With HSE06+SOC, we obtain for SbS2 in C2/m a Seebeck coefficient at zero doping and T = 900 K of 61 μV K⁻¹.
Calculations on Ba2YCr3O7 in Pmmm (at 600 K) with r²SCAN+U yield a lattice thermal conductivity (κl) along [100] of 3.0 W m⁻¹ K⁻¹, a κL along b of 3.5 W m⁻¹ K⁻¹ and a κL along c of 2.6 W m⁻¹ K⁻¹.